First-principles data

CuAu-type IrNb(101) slab, 9.1 Å thick film | r2SCAN+SOC (remark: doubtful: it includes the strain energy of another functional's geometry) | γ_surf: 2.5 J/m^2
Ca2PdIn (P4/mmm), (110) surface, 9.9 Å film | PET-OMat-S (machine-learned potential) | γ_surf: 0.6 J/m^2
Mg2Ga (P63/mmc), (0001) surface, 14.4 Å film | HSE12 (remark: doubtful: it includes the strain energy of another functional's geometry) | γ_surf: 0.6 J/m^2
Nowotny–Juza lithium zinc arsenide(110) slab, 8.3 Å thick film | GGA-PBEsol | γ_surf: 0.6 J/m^2
intermetallic TaWMo4(100) slab (Cmmm), 8.9 Å thick film | PET-OMat-S (machine-learned potential) | γ_surf: 2.9 J/m^2
tungsten boride (W2B3) (Imm2), (100) slab, 12.1 Å thick film | rev-vdW-DF2 (remark: doubtful: it includes the strain energy of another functional's geometry) | γ_surf: 3.7 J/m^2
Zr2Rh2In (P4/mbm), (100) surface, 3.7 Å film | r2SCAN+D3(BJ)-ATM+SOC | γ_surf: 2.0 J/m^2
SbSc2Se(11-20) slab (P-6m2), 3.9 Å thick film | r2SCAN+SOC (remark: doubtful: it includes the strain energy of another functional's geometry) | γ_surf: 0.6 J/m^2
intermetallic ScV4Ru5(110) slab (P4/mmm), 4.2 Å thick film | HISS (remark: doubtful: it includes the strain energy of another functional's geometry) | γ_surf: 2.5 J/m^2
intermetallic Ti2Ag5(110) slab (I4/mmm), 6.1 Å thick film | HSE (remark: doubtful: it includes the strain energy of another functional's geometry) | γ_surf: 1.4 J/m^2
Sc2NiIn (P4/mmm), (110) surface, 11.2 Å film | r²SCAN | γ_surf: 1.2 J/m^2
intermetallic Ag3Cu4(010) slab (Cm), 5.5 Å thick film | EAM (force field) | γ_surf: 1.2 J/m^2